First-principles data

Within vdW-DF2, HfBr4 adsorbed on TiN(111), with a full layer of NH in the places of the next N (coverage 1.08 per nm², intact) (remark: an idealized termination) is found to have a d_min(Hf_ads-N_surf) of 2.35 Å.
Within LDA, wurtzite GaN co-doped with Mg (16.7% of cation sites) and Zr (16.7% of cation sites) ((0001) film at 0% biaxial strain, one quasi-random Ga32Mg8Zr8N48 cell) (remark: the same calculation in HSE06 missed its lab check) is found to have a calculated bandgap (counting any defect levels) of 1.8 eV.